Calculated properties

| Compound | Symmetry | Functional | N(E) within ~0.2 eV of E_F [states/eV per atom] | Fermi-surface average of v_F [10⁵ m/s] |
|---|---|---|---|---|
| NiPtS₂ | P3̄m1, #164 | PBE+rVV10L | 0.560 | 3.400 |